First-principles data

formula  symmetry  system  method  energy relative to the unstrained structure [meV atom⁻¹]  mean in-plane stress σ∥ (positive = tensile) [GPa]
molybdenum sulfide selenide (MoSeS)  P-6m2, no. 187  +1.5% isotropic strain within the (0001) plane  PET-MAD-S 1.6+D3(BJ) (machine-learned potential)  5.711  3.065